At the r2SCAN level, tetragonal Ni₃Cu₅ in No. 99 (uniaxially strained by +1% along [110]) shows a lattice parameter a of 3.546 Å, a c of 7.042 Å, a density of 9.263 g/cm^3, a mean NN distance of 2.476 Å, a shortest Ni–neighbor distance in the first coordination shell of 2.456 Å and a longest Ni–X distance (X = first-shell neighbor) of 2.519 Å.

At the PBEsol level, trigonal Ta₂TiSiC₄ in No. 156 shows a cell volume per atom of 12.7 Å^3/atom.

At the HSE06 level, triclinic Mg₃Zn₃S₅Se in No. 1 (uniaxially strained by +2.4% along [100]) shows a theoretical minimum direct energy gap of 3.619 eV, an E_strained − E_unstrained of 2.620 meV/atom and a σ (uniaxial, tension positive) of 1.691 GPa.

According to MS-PBEl, trigonal Na₂LiFeH₆ in No. 164 (spin-parallel state) has a D(E) averaged from about 0.4 eV below to about 0.4 eV above E_F of 0.271 states/eV per atom, a spin polarization ratio near the Fermi energy of -100 % and a largest local spin magnetic moment μ_spin of 1.089 μB.

According to MS-PBEl, Mg3HfTi2Ag6 in Cmmm (+1% uniaxial strain along [100]) has a D(E) averaged from about 0.4 eV below to about 0.4 eV above E_F of 0.586 states/eV per atom, a spin polarization ratio near the Fermi energy of 15.78 % and a largest local spin magnetic moment μ_spin of 0.968 μB.

According to SevenNet-l3i5 (machine-learned potential), Ca2MgAuN in P4/mmm has a bulk modulus of 59 GPa.

At the PET-OMat-S (machine-learned potential) level, cubic Zr₈V₃CrIr₄ in No. 221 shows a bulk modulus of 171 GPa.

According to PET-OMat-S (machine-learned potential), monoclinic Sc₃Se₂S₂ in No. 12 (+2% strain along the [010] axis, no transverse cell relaxation) has an E_strained − E_unstrained of 2.898 meV/atom and a σ (uniaxial, tension positive) of 2.058 GPa.

According to HISS, triclinic ZnCdMnNbO₆ in No. 1 (AFM, alternating (001) planes) has a theoretical band-gap energy of 4.10 eV.

According to WC, RuAuP in F-43m has a theoretical band-gap energy of 0.00 eV.

At the rMS-RPBEl level, tetragonal CeCoNiAs₂ in No. 129 (uniaxially strained by -3.6% along [110]) shows a theoretical band-gap energy of 0.00 eV.

At the PBEsol level, orthorhombic Pt₄NiAl₂Co₃ in No. 38 shows a D(E) averaged from about 0.2 eV below to about 0.2 eV above E_F of 0.873 states/eV per atom, a spin polarization ratio near the Fermi energy of -50.91 % and a largest local spin magnetic moment μ_spin of 1.741 μB.

At the HSE06 level, tetragonal Ga₃Al₂As₅ in No. 119 (+2% biaxial strain in (001), no Poisson relaxation) (remark: doubtful: the k-mesh, or the interpolation on it, may be too coarse) shows a theoretical minimum direct energy gap of 1.462 eV. Experiment gives Al0.40Ga0.60As (alloy, F-43m) a band gap of 1.92 eV (film, 296 K, band-edge photoluminescence peak energy, composition by AES).

At the r²SCAN+rVV10 level, tetragonal Zr₂CoNiBi₂ in No. 115 shows a heat of formation of -0.42 eV per atom.

According to r2SCAN, a sheet of Sb2S3 (+1.6% uniaxial strain along a shortest lattice vector, other dimensions held) has an electron affinity (EA) of 4.22 eV.

At the MACE-MPA-0 (machine-learned potential) level, monoclinic CuAu₂Sn₄ in No. 12 shows a G_VRH of 13.28 GPa, a VRH Young's modulus of 37.03 GPa, a Voigt-Reuss-Hill Poisson ratio ν_VRH of 0.394, a longitudinal sound velocity v_l (polycrystalline) of 2.832 km/s, a transverse acoustic velocity v_T in polycrystalline form of 1.185 km/s and a Θ_D (elastic) of 139.6 K.

According to r2SCAN, Pd2AuTe6 in P-31m (P-31m order with 67% unlike pairs) has a lattice parameter a of 7.131 Å, a c of 5.186 Å, a density of 8.546 g/cm^3 and a mean NN distance of 2.741 Å.

According to r2SCAN, Ag3Sn4 in P-3m1 has a cell volume per atom of 23.9 Å^3/atom.

According to rev-vdW-DF2, Pb2CaNBi in P4/mmm has a D(E) averaged from about 0.2 eV below to about 0.2 eV above E_F of 0.383 states/eV per atom.

According to PBEsol, orthorhombic LaBiIn₂O₆ in No. 31 (-1% isotropic strain within the (010) plane) has a median photon energy of the optical transitions of 6.397 eV, an E_strained − E_unstrained of 1.942 meV/atom and a mean in-plane stress (negative in compression) of -2.061 GPa.

According to TPSS, Cd3SSe2 in P3m1 (remark: doubtful: it includes the strain energy of another functional's geometry) has a heat of formation of -0.60 eV per atom.

According to LDA, In2O3 in Cmc21 (remark: doubtful) has a harmonic mean of the directional hole effective masses of 2.267 mₑ.

According to HISS, tetragonal Ta₅WTi₄ in No. 123 (pressure: 3 GPa) has a D(E) averaged from about 0.2 eV below to about 0.2 eV above E_F of 1.388 states/eV per atom.

At the PBEsol level, cubic Sr₂HgGe in No. 221 shows a bulk modulus of 35 GPa.